Calculated properties

Formula	Symmetry	Case	Functional	Remark	Result
(110) Y3Te2Se surface	I4/mmm, tetragonal	8.9 Å film	GAM	-	density of states within about 0.2 eV of the Fermi level 0.554 states/eV per atom
(11-20) BaSrCuGe surface	R3m, rhombohedral	8.6 Å film	r2SCAN+rVV10	-	density of states within about 0.2 eV of the Fermi level 0.613 states/eV per atom
Pd8Te	-	film with its surfaces parallel to the (110) planes, about 12 Å thick, with Ni for the outermost Pd	DFT-PBEsol	-	density of states within about 0.2 eV of the Fermi level 1.224 states/eV per atom; spin polarisation near the Fermi level -30.01 %; largest spin moment on one atom 0.469 μB
(100) Sr2Cu3O5 surface	Cmmm, orthorhombic	7.8 Å film	DFT-r2SCAN	-	density of states within about 0.2 eV of the Fermi level 0.732 states/eV per atom
(101) ScTi2Ga4 surface	I4/mmm, tetragonal	4.2 Å film	DFT (LDA)	-	density of states within about 0.2 eV of the Fermi level 1.698 states/eV per atom
(11-20) NiAg2Cu4 surface	R3m, rhombohedral	5.3 Å film	r2SCAN+rVV10	-	density of states within about 0.2 eV of the Fermi level 0.443 states/eV per atom; spin polarisation near the Fermi level -19.37 %; largest spin moment on one atom 0.735 μB
(101) NiBi4 surface	P4/nbm, tetragonal	9.0 Å film	v2-sregTM	doubtful	density of states within about 0.2 eV of the Fermi level 0.487 states/eV per atom
AgIn8	I4/mmm	(100) surface, 19.6 Å film	r2SCAN+rVV10	-	density of states within about 0.2 eV of the Fermi level 0.385 states/eV per atom
(10-10) InBiO2 surface	R-3m, rhombohedral	8.7 Å film	DFT (LDA)	-	density of states within about 0.2 eV of the Fermi level 0.210 states/eV per atom
YNi2Ga	R-3m	-	DFT-HSE06	-	density of states within about 0.2 eV of the Fermi level 0.457 states/eV per atom; mean Fermi velocity 6.648 10⁵ m/s
(101) YGa6 surface	P4/nbm, tetragonal	4.6 Å film	DFT-r2SCAN	doubtful	density of states within about 0.2 eV of the Fermi level 0.571 states/eV per atom
Sn5As4P	I4/mmm	-	DFT-HSE06	doubtful	density of states within about 0.2 eV of the Fermi level 0.362 states/eV per atom
(101) CrPt surface	P4/mmm, tetragonal	6.5 Å film	DFT-PBEsol	not the ground state; doubtful	density of states within about 0.2 eV of the Fermi level 1.205 states/eV per atom; spin polarisation near the Fermi level 8.28 %; largest spin moment on one atom 2.433 μB
(10-10) Hf6AgSb2 surface	P-62m, hexagonal	6.7 Å film	HSE12s	-	density of states within about 0.2 eV of the Fermi level 1.043 states/eV per atom
(001) SrZn surface	Pnma, orthorhombic	9.3 Å film	optB88-vdW	-	density of states within about 0.2 eV of the Fermi level 0.899 states/eV per atom
(110) HfZr2Cu surface	P4/mmm, tetragonal	8.9 Å film	r2SCAN+D3(BJ)-ATM+SOC	-	density of states within about 0.2 eV of the Fermi level 1.188 states/eV per atom